Ba3IrO7 [P4/mbm, tetragonal]; r²SCAN; magnetisation: 0.067 T; spin polarisation at Fermi level: 100 %
LaMgIn [P-62m, hexagonal]; r²SCAN; interband ε2 (3 eV): 8.7; interband ε2 (5 eV): 5.8
Rh8Al [I4/mmm, tetragonal]; r²SCAN; mean Bader charge (Rh): -0.26 e; mean Bader charge (Al): 2.05 e
La2FeGa6 [Fm-3m]; r²SCAN; permittivity at 633 nm (ε1): 0.16; permittivity at 633 nm (ε2): 27